DFT results

- fluorinated anatase TiO2(101), with 5.2 terminal F and 5.2 bridging F per nm², etch step *TiF2 + HF(g) → *TiF2-F + H (on 1 O) (HF splitting its H-F bond), 1.16 nm² cell: r2SCAN+rVV10 Ti-F distance at the transition state (a bond that the reaction forms) 2.03 Å, scissile F–H bond length in the transition structure 1.10 angstrom, transition-state imaginary frequency ν‡ (lower limit) 447 cm-1